Calculated properties

Calculations on Nb2SiTe4 in P21/c with rev-vdW-DF2 yield a volume per atom of 25.9 A^3/atom.
With r2SCAN+rVV10, we obtain for Ru2GeTe in Pmc21 a volume per atom of 16.9 A^3/atom.